Computed values

PET-MAD-S 1.6 (machine-learned potential) gives In₄GaSb₅ (I4̄, tetragonal) (remark: without LO-TO splitting) a highest Γ-point phonon frequency of 197 1/cm.
evGW0@r²SCAN gives NaLiSrSiO4 (I-4) (-3% biaxial strain in the (001) plane) a calculated minimum direct energy gap of 7.966 eV.
DFT-r2SCAN gives Hf₂ZrTi₃Al₆ (C2/m, monoclinic) an average distance from Hf to its 12 nearest neighbors of 2.909 Å and an average distance from Zr to its 12 nearest neighbors of 2.919 Å.
RS-DDH predicts that Cu3In3SiSe8 (P-4) (on the lattice of Cu3Ga3SiSe8) has a calculated minimum direct energy gap of 1.508 eV.
HISS+SOC gives Ba2HgSOBr2 (Cm) (remark: doubtful: the cell and its end members may not have kept one structure) an alloy formation enthalpy from the C2/m parent compounds Ba₂HgO₂Br₂ and Ba₂HgS₂Br₂ of 45.92 meV/atom.
rVV10 predicts that TiNb₃S₅Se₃ (P3m1, trigonal) has a C33 of 53.36 GPa, a C44 of 8.21 GPa and a Poisson's ratio νH in the Hill approximation of 0.279.
r²SCAN+rVV10+SOC gives K₄CaSnSe₂Te₂ (Pm, monoclinic) a V/N of 40 Å^3/atom.
DFT-PBEsol gives Cd2Zn4S3Se3 (P3m1) (-0.5% biaxial strain in the (10-10) plane) a V/N of 22 Å^3/atom.
MACE-MPA-0 (machine-learned potential) gives Ag₃Bi (Pmmn, orthorhombic) a V/N of 21 Å^3/atom.
DFT-PBEsol predicts that CsNaCdSe₂ (I4̄m2, tetragonal) has a min. optical phonon freq. at Γ (imag. as negative) of 43.37 1/cm.
DFT-r2SCAN predicts that SrAlPd2Ga (I-4m2) has a formation energy from the elements of -0.7 eV/atom.
WC predicts that AuBiW₂O₈ (I4̄, tetragonal) has a formation energy from the elements of -1.6 eV/atom.
LDA+U predicts that AuCuAl₂O₄ (P6̄m2, hexagonal) has a directional harmonic mean hole mass ⟨1/mh*⟩⁻¹ of 0.405 m₀.
DFT-HSE06 gives PdAuIn₂ (P4/mmm, tetragonal) a calculated band gap of 0.0 eV.
HSE12 gives W₂InGaO₈ (Imm2, orthorhombic) (at 3 GPa) a mean density of states in a window of roughly ±0.4 eV centred on EF of 0.204 states/eV per atom.
DFT-r2SCAN predicts that SrMgScPt₂ (I4̄m2, tetragonal) (on the lattice of SrMgTiPt2) has a mean density of states in a window of roughly ±0.2 eV centred on EF of 0.435 states/eV per atom.
RPA@r²SCAN gives Nb3Cr (Immm) a formation energy from the elements of 0.1 eV/atom.
DFT-HSE06 predicts that Ag2GaBO4 (I-4) (+0.75% biaxial strain in the (001) plane) has a calculated band gap of 2.0 eV.
DFT-PBEsol gives SrCaMgP₂ (Cmc2₁, orthorhombic) a K0 of 48 GPa.
TM predicts that Pd₉AlIn₂ (Immm, orthorhombic) has a mean density of states in a window of roughly ±0.4 eV centred on EF of 0.535 states/eV per atom.
rev-vdW-DF2 predicts that H₆S₂IBr (R3m, rhombohedral) (remark: doubtful) has an effective mass of electrons of 0.61 m₀.
DFT-PBEsol predicts that Y₃SbBi₂ (P3̄m1, trigonal) has a formation energy from the elements of -1.0 eV/atom.
HISS+SOC predicts that BaAuSi₃ (I4mm, tetragonal) has a V/N of 20 Å^3/atom.
As measured, unstrained BP (adamantine, F-43m) has a hole mobility of 500 cm²/(V s) (300 K, Hall mobility). As measured, unstrained BP (zincblende, F-43m) has an electron mobility of 120 cm²/(V s) (300 K, drift mobility). PBEsol on HSE06 bands + SOC predicts that cubic BP (-2% uniaxial strain along [110]) has an isotropically averaged electron mobility μe at 300 K of 1737 cm2/V·s, an electron mobility parallel to the applied stress at 300 K of 1401 cm2/V·s, a mean transverse electron mobility (⊥ to the loading axis, 300 K) of 1905 cm2/V·s, a directionally averaged hole mobility at 300 K of 3436 cm2/V·s, a μh along the stress axis at 300 K of 5935 cm2/V·s and a mean transverse hole mobility μh (⊥ loading axis, T = 300 K) of 2187 cm2/V·s.